crystal; space group; case; theory; remark; result
ruthenium monoaluminide (RuAl); Pm-3m, No. 221; step edge parallel to [1-10] between (110) terraces, (4 4 -1) vicinal, 11.9 Å terraces, step height 1 layer, no reconstruction, 2nd-lowest-energy edge termination (PBEsol, midpoint μ), min. CN = 7 at Ru, Al deficit 0.5 atoms/period vs bulk + terraces, reported site: Ru with CN = 7 (r_cut = 3.09 Å); DFT-PBEsol; -; "displacement Δz from the ideal bulk site along the outward normal of the vicinal surface -0.34 Å; average change from bulk in the lengths of bonds to neighboring atoms -5.6 %; εd − EF (occupied states only) -2.04 eV"
amorphous ZrSiO4; -; reaction Zr-O + H2O → Zr-OH + H-O of one molecule with one Zr-O bond, lowest found in a search over such bonds; rev-vdW-DF2 on r2SCAN+rVV10 geometries; "the same calculation in r2SCAN+rVV10 missed its lab check on reaction energies; a learned potential made the glass; the search is unsure in glasses with a metal; the attacked bond doesn't fully break"; ΔEr with respect to the isolated gas molecule and the empty glass host (exothermic if < 0) -1.31 eV
monoclinic ZrO₂(-111), hydroxylated (4.5 bridging OH per nm²); -; "reaction [C4H8O]H* + Hf(NMe2)4 → [C4H8O]Hf(NMe2)3* + HNMe2 (Hf(NMe2)4 = tetrakis(dimethylamido)hafnium) at a full inhibitor layer of butanal (bound by butanal + H* → C4H9O*; 3.0 per nm²), less one molecule per cell,, cell footprint 1.33 nm²"; HSE06-D3(BJ)//r2SCAN+rVV10; not checked against measurements; adsorbed-product state energy with respect to the isolated reactants -1.64 eV
antipolar orthorhombic Pbca HfO₂ with a calcium cation fraction of 3.12% and a compensating oxygen-vacancy concentration of 1.56% of O sites; -; polar-phase (001) in-plane lattice, ε∥ = 0%, this phase in its lowest-energy epitaxial orientation, single quasirandom Hf₃₁CaO₆₃ supercell; r2SCAN+rVV10; -; "mean net Bader charge of Ca 1.58 e; mean net Bader charge of Hf 2.73 e; mean net Bader charge of O -1.37 e"
amorphous SiO₂ surface with an OH density of 4.1 nm⁻²; -; reaction RuCpEt(CO)2 → Ru(C5H5)Et(CO)* + CO (RuCpEt(CO)2 = dicarbonyl(cyclopentadienyl)(ethyl)ruthenium), cell footprint 1.45 nm²; optB88-vdW//r2SCAN+rVV10; "not checked against measurements; one patch of a glass that a learned potential made; the slab has a lower form"; "adsorbed-product state energy with respect to the isolated reactants 0.83 eV; overall reaction energy, separated reactants to separated products 1.18 eV; overall reaction energy, separated reactants to separated products (annealed surface) 1.03 eV; desorption energy of the gaseous by-product 0.35 eV"
rutile TiO₂ with 1 Ti replaced by Zn and 2 by Ta in a supercell of 8 formula units; -; lowest-energy ordering found, stress-free Imm2 structure, ideal rutile setting with a ≤ b, clamped single-domain response at 0 K; DFT-PBEsol; "the same calculation in r2SCAN+rVV10 missed its lab check; functionals disagree on whether it's polar; the cell is polar, so this may be a frozen ferroelectric's response; undoped rutile TiO2 comes out much too soft"; "static relative permittivity εr (lowest principal value) 106; middle eigenvalue of the static dielectric tensor 200; largest principal zero-frequency dielectric constant 270"
osmium (Os); P6₃/mmc, No. 194; freestanding 3.09-nm-thick (10-10)-oriented thin film, slab of 26 atomic layers cleaved to leave Os 0.79 Å above the underlying plane on each face; PBEsol on rescaled r2SCAN geometries; this method missed its lab check on elements' work functions; work function Φ 5.19 eV
the aqueous equilibrium [Ni(H2O)6]²⁺ + C3H4N2 ⇌ [Ni(C3H4N2)(H2O)5]²⁺ + H2O; -; ligand, in any protonation state: imidazole; ωB97M-V/C-PCM//B3LYP-D4 with no outer waters; the same calculation in ωB97M-V/SMD missed its lab check; log K for binding at 25 °C 6.9
initially bare Al(111), after adsorbing 3.6 H per nm²; -; removal of one surface atom as AlH3(g), 0.83 nm² cell; RPBE//r2SCAN+rVV10; "not checked against measurements; an upper bound"; minimum removal energy over the sites sampled, any ligands coming from the surface 0.76 eV
gaseous CoF(OH); -; name: fluoro(hydroxo)cobalt; PBE0-D3(BJ)//ωB97X-D3(BJ); not checked against measurements; "adiabatic IE 9.92 eV; electron affinity (vertical) 1.50 eV; adiabatic electron affinity 1.58 eV; first VDE of the corresponding monoanion 1.72 eV"
amorphous indium gallium zinc oxide with an atomic ratio of In:Ga:Zn = 1:4:1; -; "O atom (bonded to 2 In and 2 Ga; 2.50 Å from the defect) at an O vacancy holding one H (charge -1; as H on metal; the missing O was bonded to 1 In and 2 Ga; nearest metals Ga at 1.7 Å, In at 1.8 Å, Ga at 2.3 Å, Ga at 3.2 Å and Ga at 3.3 Å)"; HSE06 on r2SCAN geometries; "such values missed their lab check; a learned potential made the glass; metals trap two of the electrons, and in HSE06 such forms are almost never as stable as charge +1"; oxygen-17 quadrupolar coupling C_Q 3.39 MHz
the gas-phase reaction P(tBu)Cl2 → PCl2 + tBu; -; -; a collision-limit estimate on CCSD(T)//PBE0-D3(BJ); not checked against measurements; "upper-bound log10 k(p→∞) at 200 °C, with k in s⁻¹ -10.2; upper-bound log10 k(p→∞) at 300 °C, with k in s⁻¹ -4.9; upper-bound log10 k(p→∞) at 400 °C, with k in s⁻¹ -1.2"